Simulation summary

| compound | system | method | remark | Bader charge of the attacked Zn [e] | Bader charge of the leaving O [e] |
|---|---|---|---|---|---|
| glassy InGaZnO$_{4}$ | reaction Zn-O + H2O → Zn-OH + H-O of one molecule with one Zn-O bond, at one 1.97 Å bond picked for a low transition state, with the attacked Zn bonded to 4 O, and the leaving O to 2 Zn and 2 In at angles of 84°, 113° and 166° to the bond, before the molecule comes | r2SCAN+rVV10 | a learned potential made the glass | 1.29 | -1.28 |